According to optB88-vdW, a substitutional Zr impurity at the Ti site (site 1 of 2) in titanium trialuminide (TiAl3) [I4/mmm] (25% Zr) has a DOS within ~0.4 eV of EF of 0.378 states/eV per atom.

According to HSE12, SrBiBS4 [C2/m] has a theoretical VBM–CBM gap of 2.80 eV.